DFT results

tetragonal copper zinc aluminum telluride (CuZn2AlTe4) (space group I-4, no. 82) was studied in r2SCAN, where its magnetic moment per atom equals 0.00 μ_B/atom.

hexagonal GdHSe (space group P-6m2, no. 187) was studied in r2SCAN, where its magnetic moment per atom equals 0.00 μ_B/atom.

Within r²SCAN+rVV10, rhombohedral yttrium indium selenide (YInSe2) (space group R-3m, no. 166) is found to have a magnetic moment per atom of 0.00 μ_B/atom.

Within r2SCAN, Ca2Al2SiO7 (space group P21) is found to have a magnetic moment per atom of 0.00 μ_B/atom.

K2PdICl4 (space group P21/c) was studied in r2SCAN, where its magnetic moment per atom equals 0.00 μ_B/atom.

Within r2SCAN, monoclinic C2TeU (space group C2/m, no. 12) is found to have a magnetic moment per atom of 0.00 μ_B/atom.

monoclinic ordered SiSe0.5S1.5 (space group Cm, no. 8) was studied in r²SCANh, where its magnetic moment per atom equals 0.00 μ_B/atom.

Within r2SCAN, cubic cesium lanthanum chloride (Cs3LaCl6) (space group Fm-3m, no. 225) is found to have a magnetic moment per atom of 0.00 μ_B/atom.

orthorhombic titanium manganese silicide (Ti3Mn2Si3) (space group Cmcm, no. 63) was studied in r2SCAN, where its magnetic moment per atom equals 0.00 μ_B/atom.

Within r²SCAN+rVV10, orthorhombic Nd(OH)3·2H2O (space group Pnma, no. 62) (remark: 4f moments left out) is found to have a magnetic moment per atom of 0.00 μ_B/atom.

Within r²SCAN+rVV10, RbAu2Br7 (space group P-1) is found to have a magnetic moment per atom of 0.00 μ_B/atom.

Dy2CoCrO6 (space group P21/c) was studied in r2SCAN (remark: 4f moments left out), where its magnetic moment per atom equals 0.00 μ_B/atom.

trigonal C28Cl6P10S (space group P3, no. 143) was studied in r²SCAN+rVV10, where its magnetic moment per atom equals 0.00 μ_B/atom.

Within r2SCAN, Eu2HF3 (space group P-62m) (remark: the magnetic order is undecided) is found to have a magnetic moment per atom of 2.33 μ_B/atom.

Within r2SCAN, GaRhI6 (space group Fdd2) is found to have a magnetic moment per atom of 0.00 μ_B/atom.

Within r2SCAN, orthorhombic strontium aluminum fluoride (SrAlF5) (space group Cmcm, no. 63) is found to have a magnetic moment per atom of 0.00 μ_B/atom.

Within r2SCAN, cubic ordered Sc0.75In0.25N (space group Pm-3m, no. 221) is found to have a magnetic moment per atom of 0.00 μ_B/atom.

Within r²SCAN+U, monoclinic francium cobalt oxide (Fr2CoO3) (space group C2/m, no. 12) is found to have a magnetic moment per atom of 0.00 μ_B/atom.

Within r2SCAN, cubic TaOsIrBe intermetallic (space group F-43m, no. 216) is found to have a magnetic moment per atom of 0.00 μ_B/atom.

Within r2SCAN, pyrochlore Lu2O7Ti2 is found to have a magnetic moment per atom of 0.00 μ_B/atom.

orthorhombic Ba2S4Si (space group Pnma, no. 62) was studied in r²SCANh, where its magnetic moment per atom equals 0.00 μ_B/atom.

Within HSEsol, orthorhombic BaOSZn (space group Cmcm, no. 63) is found to have a magnetic moment per atom of 0.00 μ_B/atom.

Within r2SCAN, RbKTe2 (space group P-62m) is found to have a magnetic moment per atom of 0.00 μ_B/atom.

Within HSE06, AgBr (space group P-3m1) is found to have a magnetic moment per atom of 0.00 μ_B/atom.